First-principles data

Ag at the Cu(111)/TaN(0001) coincidence interface with Ta-terminated WC-type TaN, one solute atom per 0.66 nm², matched at 4:3 surface cells, rotated by 30°, TaN strained by -0.6% and -0.6% by PBEsol (remark: not checked against measurements; an idealized interface, with no sites tried inside the TaN) => segregation energy from a substitutional site in bulk Cu (negative if bound) (most stable site) -0.03 eV